compound	system	theory	remark	Al 2p3/2 CLS relative to the substrate component [eV]
amorphous Al2O3 with 7.2 F per nm²	surface Al atom (bonded to 4 O and F, and to O of the adsorbate; 1.7 Å below the adsorbate-free surface's top heavy atom) beside intact adsorbed acetic acid, coverage 0.90 per nm²	PBEsol ΔSCF on r2SCAN+rVV10 geometries	its lab check passed, but had no case like this; one small patch, and a learned potential made the glass; the surface is metastable, as it has a lower form	0.64